DFT results

1. Ag2 Cs1 P1 S4 (I-42m): r2SCAN+rVV10 formation enthalpy -0.6 eV per atom
2. Br10 La6 Ni1 (P-1): HSE06 hybrid DFT calculated minimum vertical gap between the valence and conduction bands 0.41 eV
3. Cs1 Cu1 Na2 O2 (I4/mmm): HSE06 hybrid DFT calculated band gap 3.5 eV
4. K1 N1 O2 (Cm): r2SCANh calculated minimum vertical gap between the valence and conduction bands 4.09 eV, calculated density 1.96 g cm⁻³, formation energy ΔEcp relative to the most competing phases 22 meV per atom; vs measured: density = 1.915 g/cm³ (monoclinic)
5. Au1 H5 K3 (I4/mcm): r2SCAN meta-GGA Bader charge on H -0.40 e
6. UNiGa5 (P4/mmm): r2SCAN meta-GGA bulk modulus K 102 GPa
7. Fe1 O3 V1 (P-1): r2SCAN+U formation enthalpy -2.1 eV per atom
8. Be3 O8 P2 (R3m): r2SCAN+rVV10 calculated density 2.31 g cm⁻³, formation energy ΔEcp relative to the most competing phases 158 meV per atom, cohesive energy per atom 5.79 eV per atom